Simulation summary

Si2N2O (Cmc21), Co on Si's site, charge -1, spin 2, about C1 symmetry, nucleus: N with 2 Si at 1.68 Å and 1 Co at 1.88 Å, 1.88 Å from the atom with the most spin / DD-PBE0 on HSE06 geometries / isotropic part of the nitrogen-14 hyperfine tensor 7.61 MHz / dipolar hyperfine coupling T of ¹⁴N (A∥ = A_iso + 2T) -1.40 MHz / quadrupolar coupling constant CQ for nitrogen-14 -1.00 MHz / net spin within the atom's Voronoi cell 0.186 electrons
amorphous indium gallium zinc oxide with an atomic ratio of In:Ga:Zn = 1:1:2, Zn atom (neighbours O at 1.91, 2.01 and 2.06 Å; H at 1.63 Å; nearest metal Zn at 2.78 Å; 1.63 Å from the defect) at an O vacancy holding one H (charge 0; as H on metal; the missing O was bonded to 1 In and 2 Zn; nearest metals Zn at 1.7 Å, Zn at 2.0 Å, In at 2.3 Å, Zn at 3.0 Å and Zn at 3.1 Å) / LAK on r2SCAN geometries (remark: a learned potential made the glass; this form is never the stable one in HSE06) / atomic s spin population ρs in the PAW sphere 0.004 electrons / p-projected spin density integrated over the atomic PAW sphere 0.005 electrons / d component of the site-projected spin magnetisation (PAW sphere) 0.000 electrons
diamond cubic Si (Fd-3m), S on Si's site next to Sb on Si's site, charge 0, spin 1/2, about C3v symmetry, nucleus: Si with 4 Si at 2.35 to 2.36 Å, 3.86 Å from the atom with the most spin, mean of 3 alike / r2SCAN on HSE06 geometries (remark: the cell is far too small for this state; the isotropic part lacks core polarization) / Fermi-contact hyperfine coupling a for silicon-29 -18.2 MHz / A_dip(²⁹Si) (A∥ = A_iso + 2A_dip) -0.83 MHz
hydroxylated α-Al2O3(0001) with 15.3 bridging OH/nm², reaction O-H* + Mn(iPr-amd)2 → O-Mn(iPr-amd)* + HiPr-amd (first ligand exchange; iPr-amd = N,N'-diisopropylacetamidinato), in-plane supercell area 1.37 nm² / RPBE//r2SCAN+rVV10 (remark: not checked against measurements; a bond of the adsorbed molecule has already changed) / pre-reaction adsorption energy, negative when bound 2.08 eV
gas-phase oxidative addition Rh(C2H4)2(acac) + HBr -> RhH(C2H4)2(acac)Br (acac = acetylacetonate), acac: acetylacetonate / PBE0-D3(BJ)//ωB97X-D3(BJ) (remark: the same calculation in ωB97M-V missed its lab check on activation energies; part of the path wasn't followed, so the barrier may be higher) / enthalpy of activation at 298 K (singlet pathway, from separated reactants) 23.5 kJ/mol
(110) surface of GaAs with one OH group bound to each outermost gallium atom and one hydrogen atom to each outermost arsenic atom, Cl atom (in Cl3Ti; bonded to Ti; accepting an H bond from O; one of 3 alike) of the adsorbed product of the step O-H* + TiCl4 → O-TiCl3* + HCl, adsorbed at a surface density of 0.74 × 10¹⁴ per cm² / HSE06 ΔSCF on r2SCAN+rVV10 geometries (remark: its lab check passed, but had no case like this; the surface is metastable, as it has a lower form; the product may have lower forms) / EB(Cl 2p3/2) (adsorbate-free surface E_vac = 0, calibrated to one experimental line) 204.30 eV
4H-silicon carbide, S substitutional on C complexed with a vanadium substitutional on Si, 4H polytype, charge +2, spin 1/2, on the quasi-cubic site of C and the quasi-cubic site of Si, about Cs symmetry, nucleus: V with 4 C at 1.88 to 2.33 Å, 1 S at 2.38 Å and 1 Si at 2.61 Å, part of the defect and with the most spin / DD-PBE0 on HSE06 geometries (remark: transition-metal guests' couplings missed their lab check; the orbital term is left out, and may be large) / Fermi contact contribution to the ⁵¹V hyperfine coupling -110 MHz / b(⁵¹V) (A∥ = a + 2b) -85.6 MHz
a-GaZnO (Ga:Zn = 2:1), O atom (neighbours Ga at 1.79 Å (which has 4 O), Ga at 1.95 Å (4 O), Zn at 1.99 Å (4 O); 2.53 Å from the defect) at an O vacancy holding one H (charge -1; as H on metal; the missing O was bonded to 3 Ga; nearest metals Ga at 1.5 Å, Ga at 2.0 Å, Zn at 2.7 Å, Ga at 2.8 Å and Zn at 3.4 Å) / r²SCAN (remark: such values missed their lab check; a learned potential made the glass; metals trap two of the electrons) / ¹⁷O C_Q 5.97 MHz / electric field gradient asymmetry parameter 0.51